Crystal; Space group; System; Functional; Remark; Result
α-quartz SiO2(0001) with 9.7 geminal silanols per nm²; -; ordered monolayer of the aminosilane C16H37NSi (O-H* + R-SiMe2(NMe2) → O-SiMe2R* + HNMe2, R = dodecyl), 3.25 molecules per nm², 2 per cell; r²SCAN+rVV10 on rev-vdW-DF2 geometries; "this kind of calculation missed its lab check; such changes were mostly too negative"; change in work function after coating, taken as the vacuum-level step with band bending neglected -1.35 eV
low-density a-InGaZnO4 (ρ = 4.75 g/cm³); -; "O atom (bonded to 2 In and 1 Ga; 3.79 Å from the defect) at interstitial H (charge -1; as H on metal; nearest metals In at 1.8 Å, Ga at 3.0 Å, Ga at 3.0 Å, In at 3.0 Å and Zn at 3.1 Å)"; HSE06 on r²SCAN geometries; "such values missed their lab check; a learned potential made the glass; usually not the lowest form at this charge"; ¹⁷O C_Q 4.75 MHz
InCl3(ads) on bare α-phase Al2O3(0001); -; coverage 0.73 per nm², intact; rev-vdW-DF2//r²SCAN+rVV10; "not checked against measurements; counts from the monomer, though the vapour can be largely dimers"; adsorption energy E_ads (negative = exothermic) -4.47 eV
the reaction Ru(CH2CHCH2)2(cod)(g) + 28 O3(g) → Ru(s) + 14 CO2(g) + 11 H2(g) + 28 O2(g); -; cod: 1,5-cyclooctadiene; ωB97M-V with measured sublimation enthalpies; this method missed its lab check; reaction enthalpy at 298 K -111.17 eV
germanium (Ge); #227; interstitial Ag atom at a coherent twin interface on the (111) plane, charge +1, relative to its lowest site in the bulk; r²SCAN (VASP); not checked against measurements; "site energy ΔE for 6-fold Ge coordination, 0.0 Å from the central plane of the planar defect -0.235 eV; site energy ΔE for 4-fold Ge coordination, 2.9 Å from the central plane of the planar defect -0.029 eV; site energy ΔE for 4-fold Ge coordination, 3.7 Å from the central plane of the planar defect -0.021 eV; site energy ΔE for 4-fold Ge coordination, 7.0 Å from the central plane of the planar defect 0.002 eV"
ferroelectric orthorhombic hafnium dioxide; -; Pd replacing Hf (PdHf); r²SCAN with HSE06 band edges; -; "E_ZPL (electron capture, initial charge -1) 3.18 eV; relaxation energy E_rel (electron capture, initial charge -1) 1.17 eV; mean energy of the phonons coupled to electron capture by a center of charge -1 68 meV; lower bound on the electron–phonon coupling strength (Huang–Rhys S) for electron capture at defect charge -1 17.2; classical NMP barrier (e⁻ capture, initial charge state -1) 0.87 eV; FWHM at 300 K of the luminescence from electron capture by a centre of charge -1 0.71 eV"
amorphous phase of In-Ga-Zn-O with 10:1:1 cation stoichiometry; -; "O atom (bonded to 4 In; to 3 In without the defect; 2.66 Å from the defect) at interstitial H (charge -1; as H on metal; nearest metals In at 1.8 Å, In at 2.1 Å, In at 2.8 Å, In at 2.8 Å and In at 2.8 Å)"; r2SCAN; "such values missed their lab check; a learned potential made the glass; usually not the lowest form at this charge"; "¹⁷O C_Q 2.85 MHz; asymmetry parameter η of the electric field gradient tensor 0.43"
silicon (100) surface in the 2×1 reconstruction with one chlorine atom bonded to each dimer atom; -; C atom (bonded to 2 H, N and C) of intact adsorbed BuNH2, coverage 0.85 per nm²; r²SCAN on r²SCAN+rVV10 geometries; -; "C Bader charge (ground state) 0.29 e; Bader atomic charge q(C) in the core-hole final state, hole charge counted -0.81 e; number of electrons gained by the adsorbate on core-hole formation from Bader analysis, which overestimates the charge transfer 0.16"
Mo(PhEt) adsorbed on Mo(110); -; PhEt: ethylbenzene; rev-vdW-DF2; -; "sum of net atomic Bader charges over the adsorbate -1.12 e; adsorption-induced work function change at a coverage of one adsorbate per 1.12 nm² -0.98 eV; maximum harmonic vibrational wavenumber of the adsorbate 3066 cm⁻¹"
Si3N4 (amorphous); -; reaction Si-N + H2 → Si-H + H-N of one molecule with one Si-N bond, at one 1.74 Å bond picked as typical, with the attacked Si bonded to 4 N, and the leaving N to 3 Si at angles of 109° and 130° to the bond; transition-state theory on r²SCAN+rVV10; "not checked against measurements; a learned potential made the glass; the attacked bond doesn't fully break; no tunnelling or back reaction"; "log₁₀ A (pre-exponential factor A in s⁻¹, with zero-point correction, 25 °C) 13.3; decadic logarithm of the rate coefficient in s⁻¹ for a molecule in the site neighbouring the bond at 400 °C 1.6; log10 of the rate in s⁻¹, normalized per bond, at the equilibrium gas loading for 1 bar and 400 °C -10.4; log₁₀ A (pre-exponential factor A in s⁻¹, with zero-point correction, 400 °C) 12.8; decadic logarithm of the rate coefficient in s⁻¹ for a molecule in the site neighbouring the bond at 900 °C 6.1; log10 of the rate in s⁻¹, normalized per bond, at the equilibrium gas loading for 1 bar and 900 °C -3.2"